Simulation summary

According to r2SCAN on r2SCAN+rVV10 geometries, an N atom (in N2O; bonded to N, and to C of the surface) of reacted N2O (turned into CH3N2O (with CH3 from the slab, on Si)) on (101) surface of α-cristobalite SiO2 with Si-CH3 groups at a coverage of 4.9 nm⁻² (surface concentration Γ = 0.61 nm⁻²) (remark: other products may be lower) has a Bader charge of N (ground state) of -0.40 e.
At the r²SCAN level, interstitial H next to interstitial O in beta-Si3N4 in P63/m (charge +1) shows a Bader charge of N (one atom 1.7 Å from the defect's centre) of -1.45 e, a Bader charge of N (one atom 2.3 Å from the defect's centre) of -2.30 e, a Bader charge of Si (one atom 2.4 Å from the defect's centre) of 3.06 e, a Bader charge of Si (one atom 2.6 Å from the defect's centre) of 3.06 e, a Bader charge of N (one atom 2.6 Å from the defect's centre) of -2.31 e and a Bader charge of N (one atom 2.7 Å from the defect's centre) of -2.30 e.
At the r²SCAN level, Hg on the Al site in AlN (charge -1, atom: N with 3 Al at 1.83 to 1.84 Å and 1 Hg at 2.22 Å, 2.2 Å from the defect) shows a Bader charge of N (ground state) of -2.13 e and a change in the Bader charge of N (from the perfect crystal) of 0.27 e.